According to r2SCAN+rVV10, a free-standing (101) slab of tetragonal (P42/nmc) Hf0.5Zr0.5O2 with 5 cation layers (indexing basis (a, b, c) = (3.6, 3.6, 5.2) Å, interleaved Hf and Zr planes, ε∥ = +3% (biaxial), both faces bare) (remark: not checked against measurements) has an in-plane stress along the 7.37 Å cell edge in the bulk crystal at the same strain (tensile positive) of 8.69 GPa, a yy component of the bulk stress tensor at equal strain (x along the 7.37 Å cell vector, z along the film normal, positive for tension) of 3.81 GPa and an absolute value of the bulk shear stress τxy at the film's strain (x along the 7.37 Å lattice vector, z along the film normal) of 0.00 GPa.